DFT results

| crystal | symmetry | measured | method | T_c obtained from the isotropic Eliashberg equations with the r²SCAN functional [K] |
|---|---|---|---|---|
| Ca1 H6 Mg1 Rh1 | F-43m | - | isotropic Eliashberg theory in r2SCAN | 41.6 |
| Ag1 Au2 | I4/mmm | - | isotropic Eliashberg theory in r2SCAN | 0.0 |
| H3 Na2 Pd1 | Immm | - | isotropic Eliashberg theory in r2SCAN | 2.7 |
| B2 Ge1 Nb2 | P-6m2 | - | isotropic Eliashberg theory in r2SCAN | 0.4 |
| ZrNiBi | F-43m | - | isotropic Eliashberg theory in r2SCAN | 2.4 |
| cubic perovskite BaNbO3 | Pm-3m | - | isotropic Eliashberg theory in r2SCAN | 0.0 |
| anti-NiAs-type MoH | - | - | isotropic Eliashberg theory in r2SCAN | 3.1 |
| Hf4AsSe3 | P-6m2 | - | isotropic Eliashberg theory in r2SCAN | 0.8 |
| CaTaN2 | R-3m | - | isotropic Eliashberg theory in r2SCAN | 16.4 |
| Li1 Rh4 Y1 | F-43m | - | isotropic Eliashberg theory in r2SCAN | 17.0 |
| ordered Ba0.5Sr0.5 | Pm-3m | - | isotropic Eliashberg theory in r2SCAN | 0.0 |
| AuGa2 | Fm-3m | superconducting temperature 1.14 K (fluorite, single crystal, ac susceptibility) | isotropic Eliashberg theory in r2SCAN | 1.1 |